Calculations on an Ag_Sb center in famatinite (Cu3SbS4) (site fraction 1/4) with DFT-HSE06 yield a substitutional energy of 2.84 eV.

With DFT-HSE06, we obtain for a Se_At center (site 2 of 3) in rhombohedral ordered K0.8Na0.2At (R-3m, No. 166) (site fraction 1/15) an a of 5.017 Å, a lattice parameter c of 62.75 Å, a ⟨dNN⟩ (dopant site, 6-fold coordination) of 3.502 Å and a per-atom volume change ΔV/V0 of -1.381 %.

With DFT-PBEsol, we obtain for a neutral C interstitial in Ta2MoAlN2 (P4/nmm) (48-atom cell, from the pure elements) (remark: doubtful) an energy of formation of 1.28 eV.

Calculations on a neutral Te_i center in 2H-NbTe2 (P6_3/mmc, No. 194) (24-site supercell) with r²SCAN+rVV10 yield a density of states N(E) averaged over approximately EF ± 0.4 eV of 0.425 states/eV per atom.

With DFT-r2SCAN, we obtain for the (110) surface plane of tetragonal Sc3Ru2Pt (P4/mmm, No. 123) (9.1 Å slab) a work function of 4.07 eV.

Calculations on a neutral Vac_Zn center in trigonal Hf2CuZn6 (P-3m1, No. 164) (27-site supercell) with r²SCAN+SOC yield a density of states N(E) averaged over approximately EF ± 0.4 eV of 0.604 states/eV per atom.

Calculations on the (110) surface plane of cubic RuRhAlSi (F-43m, No. 216) (10.4 Å slab) with PET-MAD-S 1.6 (machine-learned potential) yield a surface energy σ of 1.93 J/m².

With DFT-HSE06, we obtain for a neutral Co_Ru center (site 3 of 4) in tetragonal Ru6CoCuAl8 (P4/mmm, No. 123) (32-site supercell) a density of states N(E) averaged over approximately EF ± 0.4 eV of 0.316 states/eV per atom.

With DFT-PBEsol, we obtain for the (100) surface of CaCuBi (P4/nmm) (11.3 Å film) an average nearest-neighbor distance ⟨dNN⟩ of 2.768 Å, a slab thickness d between the centres of the outermost atoms of 9.590 Å and a closest atom–atom distance of 2.656 Å.

Calculations on cubic ScZrRuIr (F-43m, No. 216) with DFT-r2SCAN yield a density of states N(E) averaged over approximately EF ± 0.2 eV of 0.235 states/eV per atom.

Calculations on tetragonal Ga4GeSb2Te (I-42m, No. 121) with DFT-r2SCAN yield a volume per atom of 27.7 Å^3/atom.

Calculations on Hf substituting for Sn in NiAs-type PtSn (P63/mmc) (1 in 16) with DFT-r2SCAN yield an a of 4.142 Å, a lattice parameter c of 5.470 Å, a ⟨dNN⟩ (dopant site, 6-fold coordination) of 2.742 Å and a per-atom volume change ΔV/V0 of 0.111 %.

With DFT-HSE06, we obtain for the (100) surface plane of tetragonal Rb2AgAuH6 (I4/mmm, No. 139) (5.8 Å slab) a VBM depth below vacuum of 5.42 eV.

With MS-PBEl, we obtain for tetragonal Pd6InSb (I4/mmm, No. 139) a formation energy of -0.33 eV per atom.

With BEEF-vdW, we obtain for the (100) surface plane of orthorhombic Ga3N2P (Imm2, No. 44) (8.5 Å slab) a VBM depth below vacuum of 5.65 eV.

With PET-OMat-S (machine-learned potential), we obtain for the (110) surface plane of tetragonal Pt4Pd5Zn4 (I4/m, No. 87) (20.5 Å slab) a surface energy σ of 1.56 J/m².